Computed values

crystal; space group; method; result
LaNiCdSi; Cmmm; DFT-r2SCAN; E_form -0.52 eV per atom
monoclinic Mo3WSe8; Pm; r2SCAN+D3(BJ); mean distance between the selenium site and the 3 closest atoms 2.563 Å